Formula, System, Functional, Shortest nonbonded distance from adsorbate H to surface S [Å]
Pt(MeCp)Me3 adsorbed on a free monolayer of WS2, "molecular adsorbate, areal density 0.72 nm⁻²", r²SCAN+rVV10, 2.83